Simulation summary

With GGA-PBEsol, we obtain for rhombohedral CrCoF6 in No. 148 a magnetization M of 0.12 μB per atom. With r²SCAN, we obtain for MgCoMn2B in P4/mmm an electronic DOS in a window of about ±0.2 eV centered on the Fermi energy of 0.324 states/eV per atom, a spin polarisation of the electronic states near the Fermi level of 13.87 % and a largest single-site spin moment (m_max) of 3.370 μB. With r²SCAN, we obtain for orthorhombic Ag2GeSSe2 in No. 36 (+1.2% (001) biaxial strain) a V/N of 24.7 Å³/atom. Calculations on triclinic C5H4P2O3Se2 in No. 2 with r²SCAN+D4 yield a calculated electronic band gap of 1.76 eV. With r²SCAN, we obtain for tetragonal CoNi2Cd in No. 123 an elastic stiffness coefficient c12 of 95.53 GPa, an elastic stiffness coefficient c13 of 146.3 GPa, an elastic stiffness coefficient c33 of 188.4 GPa, an elastic stiffness coefficient c44 of 91.90 GPa, a largest single-site spin moment (m_max) of 2.044 μB and a Poisson's ratio (Hill) of 0.340. With r²SCAN, we obtain for RuCoNi2Si8 in R-3m (at 3 GPa) a relative volume change of -1.566 %. With LDA, we obtain for monoclinic Ca2SnN2 in No. 12 (in the Ca2FeN2 lattice) (remark: doubtful: the average over energy may be far from the value at the Fermi level itself, and can even change the other way) an electronic DOS in a window of about ±0.2 eV centered on the Fermi energy of 0.142 states/eV per atom. Calculations on hexagonal UCuSn in No. 194 (+1% (0001) biaxial strain) with HSE yield a calculated electronic band gap of 0.00 eV. As measured, unstrained UCuSn (CaIn2 type, P63/mmc) has a band gap of 0 eV (a metal, no gap).